DFT results

r2SCAN gives a Ga atom (bonded to 4 O; 3.55 Å from the defect) at an O vacancy (charge +2; the missing O was bonded to 2 Ga and 1 Zn; nearest metals Zn at 2.3 Å, Ga at 2.9 Å, Ga at 2.9 Å, Zn at 3.0 Å and Zn at 3.2 Å) in non-crystalline Ga-Zn oxide of metal composition Ga:Zn = 1:5 (remark: not checked against measurements; a learned potential made the glass; includes a lasting rearrangement of the glass; without the cell's charged background, about 0.2 eV higher per unit of positive charge; with the core hole its sign may differ) an initial-state Ga 1s binding-energy shift (relative to its element's mean in the defect-free film) of 0.24 eV and an initial-state Ga 1s binding-energy shift (relative to the same atom without the defect) of 0.10 eV.